Crystal	Symmetry	Functional	Result
Cs4CaNp3O12	Im-3m, cubic	r²SCAN	sizes of spin moments (with spin-orbit coupling, Np) 0.90 μB
SrMgIn2Ga	I-4m2, tetragonal	r²SCAN	wavelength (dip in reflectance) 420 nm; reflectance (dip in reflectance) 56 %
K4NaNp3O8	R-3m, rhombohedral	r2SCAN+U	mean Bader charge (K) 0.81 e; mean Bader charge (Na) 0.87 e; mean Bader charge (Np) 2.29 e; mean Bader charge (O) -1.37 e
TlFeSbF6	P1, triclinic	r2SCAN+U	Curie Weiss temperature -0.47 K
TaPd2Pt5	I4/mmm, tetragonal	r²SCAN	colour CIELAB (L*) 83; colour CIELAB (a*) 2; colour CIELAB (b*) 2; colour CIELAB (C*) 3
CaLaCo4P4	P4/mmm, tetragonal	r²SCAN	shear modulus 72.0 GPa; Young's modulus 176 GPa; Poisson ratio 0.22; density 5.96 g/cm³; hydrostatic bulk modulus 99.5 GPa; universal anisotropy index 1.2
Tl3AgTe2	P21/c, monoclinic	r2SCAN+rVV10	mean Bader charge (Tl) 0.39 e; mean Bader charge (Ag) 0.12 e; mean Bader charge (Te) -0.65 e
CsIO4 (cesium periodate)	Pnma, orthorhombic	r²SCAN	calculated least direct gap with spin-orbit coupling 3.36 eV
Ba3Fe2Ge4O14	C2, monoclinic	r2SCAN+U	elastic constant (C11) 145 GPa; elastic constant (C12) 66.5 GPa; elastic constant (C13) 67.8 GPa; elastic constant (C22) 109 GPa; elastic constant (C23) 77.0 GPa; elastic constant (C33) 160 GPa
Zr4PdSn	P4/mcc	r²SCAN	nearest neighbours (Pd–Pd) 2.81 Å; nearest neighbours (Sn–Sn) 2.81 Å; nearest neighbours (Zr–Pd) 2.86 Å
KBaLaF6	P-6	r²SCAN	distance to the next valence band 0.00 eV
NBrCl	P-1	HSE06	calculated least direct gap 3.11 eV; calculated band gap with spin-orbit coupling 3.03 eV